DFT results

crystal, space group, method, frequency of the q = 0 transverse optical mode [cm^-1], measured
3C-carborundum, "F-43m, cubic", PBE0, 811, "zone-centre TO phonon 793 cm⁻¹ (3C (zincblende), inelastic X-ray scattering)"
B1 lithium bromide, -, RPBE, 105, zone-centre TO phonon 170.9 cm⁻¹ (300 K)
muriate of potash, -, RPBE, 105, "zone-centre TO phonon 141 cm⁻¹ (NaCl structure, 300 K, inelastic neutron scattering)"
zinc-blende GaP, F-43m, PBE0, 364, zone-centre TO phonon 367.3 cm⁻¹ (Raman)